Simulation summary

compound & space group & theory & density [g/cm³] & mean distance to the nearest neighbour [Å] & lattice constant a [Å] & mean distance from the Pd site to its 8 nearest neighbours [Å] \\
\hline
half-Heusler ScPdSb & F-43m & DFT-PBEsol & 7.285 & 2.724 & 6.292 & 2.724 \\